the junction between β-(In₀.₁₂₅Ga₀.₈₇₅)₂O₃ and β-AlIn₀.₅Ga₀.₅O₃ (substrate: β-Ga₂O₃(010)) was studied in a dielectric-dependent hybrid + SOC (remark: this method failed a lab check: barrier for holes), where its valence-band offset (β-(In0.125Ga0.875)2O3 minus β-AlIn0.5Ga0.5O3) equals 0.0310 eV. CoHf on amorphous HfSiO4 was studied in r2SCAN (remark: a learned potential made the glass), where its metal work function after separation from the dielectric equals 3.41 eV and its ideal work of separation with unrelaxed surfaces equals 2.15 J/m2. the junction between InGaAs (In fraction 0.9375) and Al₀.₃₁₂₅Ga₀.₆₈₇₅P₀.₁₂₅Sb₀.₈₇₅ (substrate: InP(001)) was studied in HSE06 + SOC, where its conduction-band offset (Al₀.₃₁₂₅Ga₀.₆₈₇₅P₀.₁₂₅Sb₀.₈₇₅ minus In₀.₉₃₇₅Ga₀.₀₆₂₅As) equals 1.10 eV, its valence-band offset (In₀.₉₃₇₅Ga₀.₀₆₂₅As minus Al₀.₃₁₂₅Ga₀.₆₈₇₅P₀.₁₂₅Sb₀.₈₇₅) equals -0.466 eV, its calculated band gap of In₀.₉₃₇₅Ga₀.₀₆₂₅As equals 0.346 eV and its calculated band gap of Al₀.₃₁₂₅Ga₀.₆₈₇₅P₀.₁₂₅Sb₀.₈₇₅ equals 0.983 eV. hexagonal WN(101̄0) on cubic BaS(100) was studied in r2SCAN+rVV10 with HSE06 band edges (remark: this method failed a lab check: a barrier's change between two metals on one substrate), where its Schottky barrier height for electrons equals 1.30 eV and its Schottky barrier height for holes equals 1.76 eV. Within r2SCAN, the interface between copper and vanadium is found to have an interfacial energy γ of 0.600 J/m2 and an ideal work of separation of 3.61 J/m2. Within HSE06 + SOC, InAs/Al0.75Ga0.25As0.5625Sb0.4375 on InP(001) is found to have a conduction-band offset (Al₀.₇₅Ga₀.₂₅As₀.₅₆₂₅Sb₀.₄₃₇₅ minus InAs) of 1.11 eV, a valence-band offset (InAs minus Al₀.₇₅Ga₀.₂₅As₀.₅₆₂₅Sb₀.₄₃₇₅) of 0.114 eV, a calculated band gap of InAs of 0.319 eV and a calculated band gap of Al₀.₇₅Ga₀.₂₅As₀.₅₆₂₅Sb₀.₄₃₇₅ of 1.54 eV. Within r2SCAN, monoclinic O₃Sn₂Ti₁₄ (space group C2/m) is found to have an enthalpy of formation of -1.09 eV/atom. tetragonal TiAl(001) on cubic BaSnO₃(100), fit 3 was studied in r2SCAN+rVV10 with HSE06 band edges (remark: this method failed a lab check: a barrier's change between two metals on one substrate), where its Schottky barrier height for electrons equals -0.920 eV and its Schottky barrier height for holes equals 3.50 eV. a film of tetragonal SnF₄(001) on SiC(110) [F4̄3m] was studied in r2SCAN+rVV10, where its work of separation W_sep equals 1.95 J/m2, its shortest nearest-neighbor distance across the interface equals 1.62 Å and its interface dipole (ID) equals 1.73 eV. Within r2SCAN+rVV10 with HSE06 band edges, the orthorhombic Ba₂ZnBi₂(010)/triclinic Ca₂V₂O₇(101) interface is found to have a valence-band offset (Ba₂ZnBi₂ minus Ca₂V₂O₇) of 4.33 eV and a conduction-band offset (Ba₂ZnBi₂ minus Ca₂V₂O₇) of -0.143 eV. RhGe on CdSe(000-1) was studied in r2SCAN with HSE06 band edges (remark: this method failed a lab check: a barrier's change between two contacts on one III–V crystal; this method failed a lab check: a barrier's change between two nitrides or other such compounds on Si or Ge), where its Schottky barrier height for electrons equals 0.347 eV and its Schottky barrier height for holes equals 1.07 eV. Within r2SCAN with hybrid band edges, an Y₀.₆Ge₀.₄O₁.₂₄N₀.₃₁ gate dielectric on 4H-SiC (remark: a learned potential made the glass; this method failed a lab check: barrier for electrons) is found to have a conduction-band offset (Y₀.₆Ge₀.₄O₁.₂₄N₀.₃₁ minus 4H-SiC) of 0.191 eV.